Task: estimate the r2SCAN on r2SCAN+rVV10 geometries result for a C atom (in CO2; bonded to 2 O, and to O of the surface) of reacted CO2 (inserted into a surface Si-O bond) on OH-terminated amorphous SiO2 (4.1 OH nm⁻²) (adsorbate coverage of 0.69 per nm²) (remark: one small patch, and a learned potential made the glass; the surface is metastable, as it has a lower form; other products may be lower; less sure, as electrons probably drifted into a level that the hole pulls down).
Answer: Bader charge on C in the core-hole state, including the charge of the hole 1.02 e and screening electrons gained by the adsorbate with the core hole (Bader count, which overstates charge transfer) 0.82

Task: estimate the PBEsol ΔSCF on r2SCAN+rVV10 geometries result for a C atom (in C3H7Cl2Si; bonded to 3 H and C) of the adsorbed product of the step Si-H* + Si(nPr)Cl3 → Si-Si(nPr)Cl2* + HCl on dimerized Si(100) (2×1) with a monolayer of H, one on each dimer atom (adsorbate coverage of 0.85 per nm²) (remark: its lab check passed, but had no case like this; the product may have lower forms).
Answer: C 1s core-level binding energy (CLBE, from the surface's pre-adsorption vacuum level, aligned to one measured peak) 289.33 eV

Q: What does ωB97M-V//ωB97X-D3(BJ) give for the gas-phase oxidative addition CuCl + CH3OH → CuH(CH3O)Cl (remark: this method missed its lab check on activation energies)?
A: The Δ‡H at 298 K (triplet PES, referenced to separated reactants) is 279.2 kJ mol⁻¹.

Task: estimate the ωB97X-D3(BJ) result for gaseous WH2Cl (name: chlorodihydridotungsten).
Answer: zero-point vibrational energy 0.355 eV